DFT results

ZnTe [F-43m]; r2SCAN+rVV10; lowest optical vibration at Γ 181 cm⁻¹; highest vibration at Γ, with the longitudinal shift 207 cm⁻¹; polar coupling factor 1/ε∞ − 1/ε0 0.0307
rhombohedral Ca2BiBr [R-3m]; r2SCAN+rVV10; lowest optical vibration at Γ 50 cm⁻¹; highest vibration at Γ, with the longitudinal shift 204 cm⁻¹